Sc2Co3Ga (P63/mmc), (10-10) surface, 4.3 Å film / HSE (remark: doubtful: it includes the strain energy of another functional's geometry) / surface energy: 1.57 J/m2
Sn$_3$Ge$_5$Se$_2$Te$_6$ (Cm, monoclinic), I-for-Te substitution (I$_\text{Te}$) (site 1 of 6), 1 in every 18 substituted / HSE / calculated widest gap near the Fermi level: 0.558 eV / calculated gap between filled and empty levels: 0.000 eV
CuC$_2$NH$_2$Br, free-standing 2D crystal / MGGAC / ionization energy: 4.71 eV
Cu$_9$SbAs$_2$S$_{12}$ (I-42m, tetragonal), P-for-As substitution (P$_\text{As}$), 1 in every 4 substituted / DFT-LDA / density of states within about 0.4 eV of the Fermi level: 0.243 states/eV per atom
As$_2$S$_2$Se (P2$_1$/c, monoclinic), free-standing 2D crystal, 2-layer / rMGGAC / electron affinity: 3.65 eV
Ag2CuSnTe4 (I-42m), (100) surface, 15.3 Å film / MACE-MPA-0 (machine-learned potential) / surface energy: 0.36 J/m2
InAuAs$_2$ (C2/m, monoclinic), neutral missing Au atom (v$_\text{Au}$), relative to the pure elements, supercell of 36 atoms / PET-OMAD-S (machine-learned potential) / defect formation energy: 1.07 eV
InCrO$_2$ (R-3m, rhombohedral), (11-20) surface plane, 7.5 Å thick layer / GGA-PBEsol / surface energy: 1.47 J/m2
GeS$_2$ (Fdd2, orthorhombic), Ir-for-Ge substitution (Ir$_\text{Ge}$) (site 1 of 2), 8.33% Ir doping / HSE / mean distance from the doped site to its 4 nearest neighbours: 2.278 Å / change in volume per atom: 1.806 %
Zn$_3$Al (I4/mmm, tetragonal), In-for-Al substitution (In$_\text{Al}$), 1 in every 8 substituted / GGA-PBEsol / substitution energy: 0.39 eV
Al$_4$P$_3$As (P3m1, trigonal), (11-20) surface plane, 9.7 Å thick layer / revTPSS / electron affinity: 3.86 eV
VCoSi (R-3m, rhombohedral), (11-20) surface plane, 7.5 Å thick layer / r²SCAN (remark: doubtful) / mean distance to the nearest neighbour: 2.272 Å / distance between the film's outermost nuclei: 5.875 Å / shortest distance between two atoms: 2.214 Å
La$_3$TiAlS$_7$ (P6$_3$, hexagonal), Se-for-S substitution (Se$_\text{S}$) (site 3 of 3), 1 in every 14 substituted / GGA-PBEsol / density of states within about 0.4 eV of the Fermi level: 0.303 states/eV per atom / spin polarisation near the Fermi level: 47.91 % / net spin moment of the cell: 3.168 μB / largest spin moment on one atom: 0.889 μB
Na$_4$FeO$_3$ (Cc, monoclinic), neutral Fe self-interstitial (Fe$_\text{i}$), simulation box of 48 atoms / r²SCAN / net spin moment of the cell: 26 μB / largest spin moment on one atom: 3.464 μB
LaRuCoB2 (I-4m2), neutral La interstitial, 25-atom cell, from the pure elements / HSE (remark: doubtful: it includes the strain energy of another functional's geometry) / defect formation energy: 4.45 eV
KSnFI$_2$ (P2$_1$/m, monoclinic), Br-for-I substitution (Br$_\text{I}$) (5-fold site), 1 in every 12 substituted / r2SCAN+D3(BJ)-ATM (remark: doubtful: it includes the strain energy of another functional's geometry) / substitution energy: -0.41 eV
BaMnS2O8 (P321), neutral Mn interstitial, 36-atom cell / r²SCAN / largest shift of a host atom: 0.213 Å
chalcopyrite CuInS2 (I-42d), Ir substituting for Cu, 1 in 8 / DFT-LDA (remark: doubtful: the moment doesn't fit the electron count, so bands are partly filled on this k-mesh) / net spin moment of the cell: 0.741 μB / largest spin moment on one atom: 0.379 μB
Cs$_2$MnF$_2$Cl$_4$ (I4/mmm, tetragonal) / GGA-PBEsol (remark: doubtful) / hole mass (harmonic mean over directions): 1.467 m_e
La$_3$Pt$_2$NiSn$_3$ (P-62m, hexagonal), (10-10) surface plane, 19.7 Å thick layer / HSE (remark: doubtful: it includes the strain energy of another functional's geometry) / surface energy: 1.13 J/m2
CsHg$_2$GaSe$_4$ (I222, orthorhombic), (010) surface plane, 12.4 Å thick layer / GGA-PBEsol / ionization energy: 5.60 eV
Zr$_5$S$_8$ (C2/m, monoclinic), neutral missing Zr atom (v$_\text{Zr}$) (site 1 of 3), 26-atom cell, Zr-rich growth conditions / WC (remark: doubtful: it includes the strain energy of another functional's geometry) / defect formation energy: 2.57 eV
YRh$_2$Pt (C2/m, monoclinic), neutral missing Y atom (v$_\text{Y}$) (16-fold site), relative to the pure elements, supercell of 36 atoms / HSE (remark: doubtful: it includes the strain energy of another functional's geometry) / defect formation energy: 4.87 eV
Y$_2$AgZn$_4$Al$_3$ (P-4m2, tetragonal), neutral missing Al atom (v$_\text{Al}$) (4-fold site), simulation box of 30 atoms / GGA-PBEsol / density of states within about 0.4 eV of the Fermi level: 0.462 states/eV per atom
Co3Ga2Al (P4/mmm), (110) surface, 4.0 Å film / PET-OMat-S (machine-learned potential) / surface energy: 1.64 J/m2
M-YTaO$_4$, Fe-for-Ta substitution (Fe$_\text{Ta}$), 1 in every 4 substituted / r²SCAN / substitution energy: 7.88 eV
BaAgVTe$_3$ (P2$_1$/m, monoclinic), (100) surface plane, 7.8 Å thick layer / MS1 / electron affinity: 4.19 eV
BaPt4Si4, (100) film, about 13 Å thick (on the ordered crystal's own axes), with Cu for the outermost Pt / GGA-PBEsol / mean distance to the nearest neighbour: 2.470 Å / height between the outermost atoms: 11.28 Å / distance from a replaced site to the nearest atom of the rest of the film: 2.279 Å
CaRh$_2$GaGe (I4mm, tetragonal), (100) surface plane, 8.3 Å thick layer / HSE / density of states within about 0.2 eV of the Fermi level: 0.396 states/eV per atom
Cs$_3$F$_2$Cl (P-3m1, trigonal), (11-20) surface plane, 11.0 Å thick layer / r2SCAN+D4 / surface energy: 0.26 J/m2
CrPtNi$_3$ (C2/m, monoclinic), (100) surface plane, 12.7 Å thick layer / HSE (remark: doubtful: it includes the strain energy of another functional's geometry) / surface energy: 1.92 J/m2
SrMgPd$_2$ (R-3m, rhombohedral), (11-20) surface plane, 6.8 Å thick layer / r2SCAN+rVV10 (remark: doubtful: it includes the strain energy of another functional's geometry) / surface energy: 1.08 J/m2